DFT results

compound	system	functional	remark	result
H-terminated Si(001)-(2×1) with one subsurface Ge atom directly below the reaction site	reaction Si3H8(g) + H* → SiH3* + Si2H6(g) (exchange with a surface group; the molecule's Si atom gives one of its own H atoms to the leaving group, and takes the surface's) at a surface Si atom, surface cell area 2.36 nm²	transition-state theory on r²SCAN+rVV10	not checked against measurements; a higher saddle may lie on the way; a lower path may exist	log10 of the surface reaction rate constant in s⁻¹, starting from the adsorbed state, at 800 °C 4.0; log10 of the surface reaction rate constant in s⁻¹, starting from the adsorbed state, at 1000 °C 5.3
amorphous SiO2 with a surface OH concentration of 4.1 per nm²	reaction O-H* + O-AlCl2* → (O)2AlCl* + HCl (later ligand exchange; following O-H* + AlCl3 → O-AlCl2* + HCl; the grafted Al is bonded to one O and one OH of the surface), surface cell area 1.45 nm²	transition-state theory on rev-vdW-DF2//r²SCAN+rVV10	r2SCAN+rVV10 missed its lab check on barriers; one patch of a glass that a learned potential made; the products lie above the transition state	log10 k (k in s⁻¹) at 100 °C -2.8; log10 k (k in s⁻¹) at 200 °C 0.7; log10 k (k in s⁻¹) at 300 °C 2.9; log10 k (k in s⁻¹) at 400 °C 4.5
otherwise H-covered silicon(001)-2×1, strained by +1.5% in-plane	reaction Cl* + H* → HCl(g) (recombinative desorption; both atoms leave one Si atom) with both atoms from the first of two neighbouring top atoms that aren't dimerised (SiH-Cl and SiH-H), surface cell area 2.44 nm²	transition-state theory on ωB97M-V//r²SCAN+rVV10	r2SCAN+rVV10 missed its lab check on barriers	log10 k (k in s⁻¹) at 400 °C -8.0; log10 k (k in s⁻¹) at 600 °C -2.9; log10 k (k in s⁻¹) at 800 °C 0.2; log10 k (k in s⁻¹) at 1000 °C 2.4